Al substituting for Si at the Σ9 (221)[1-10] symmetric tilt grain boundary in fluorite CoSi2, 2.36 solute atoms per nm² by r2SCAN meta-GGA -> closest Al-Co approach 2.42 Å, closest Al-Si approach 2.65 Å, net Bader charge of the Al solute atom 2.09 e, solute-induced expansion normal to the boundary (relative to the clean boundary) 0.06 Å